Computed values

When RbCl$_{3}$ (Pnma, no. 62) is calculated with r2SCAN+rVV10, the shear modulus is 5.8 GPa, the Young's modulus is 15.5 GPa, the Poisson ratio is 0.33, the density is 2.75 g/cm³, the hydrostatic bulk modulus is 15.4 GPa and the universal anisotropy index is 1.3. We ran r2SCAN on V10Ge6N (P-31m) and found that its shear modulus is 109 GPa, its Young's modulus is 251 GPa, its Poisson ratio is 0.15, its density is 7.04 g/cm³, its hydrostatic bulk modulus is 121 GPa and its universal anisotropy index is 0.06.